r2SCAN predicts that one impact of a neutral 50 eV Ar atom on F/Si(100)-(2×1) (two F per dimer, one on each atom) (incident at 75° from the normal, on a line that passes 1.24 Å from F 1.5 Å above the top and 0.74 Å from F 1.5 Å above the top, slab at 0 K, at the moment of the greatest force on the projectile) (remark: not checked against measurements; one trajectory, not a mean) has a potential energy (relative to the slab at rest and the projectile far away) of 5.99 eV.
RPBE on r²SCAN geometries gives one impact of a neutral 50 eV Ar atom on bare Mo(110) slab (normally incident on a substrate at 0 K, aimed 0.1 Å off the outermost molybdenum atom, along a line 0.10 Å from top-layer molybdenum and 1.47 Å from molybdenum 2.1 Å beneath the top, when the projectile experiences its largest force) (remark: not checked against measurements; one trajectory, not a mean) a potential energy (relative to the slab at rest and the projectile far away) of 36.74 eV.
RPBE on r²SCAN geometries gives one impact of a neutral 50 eV Ar atom on bare (0001) surface of β-Si3N4 in a reconstructed form (polar angle 30° from the surface normal, flight line 0.99 Å from N 1.7 Å down from the top and 1.98 Å from Si 1.9 Å down from the top, slab temperature 0 K, taken at the force maximum on the projectile) (remark: not checked against measurements; one trajectory, not a mean) a potential energy (relative to the slab at rest and the projectile far away) of 22.11 eV.